GGA-PBEsol predicts that a vanadium atom occupying a germanium lattice site in stannite copper zinc germanium sulfide (I-42m) (1/4 substitution) has a M$_{tot}$ per cell of 1 Bohr magnetons and a maximum site-projected spin moment of 0.972 Bohr magnetons.